## monoclinic HfO2 (No. 14), O_i, M_tot = 1 μ_B at q = -1, M_tot = 0 μ_B at q = -2
HISS results
remark: one charge is never the lowest (negative U); the host also self-traps holes; such values missed their lab check
emission width at 0 K (hole capture at charge -2): 0.55 eV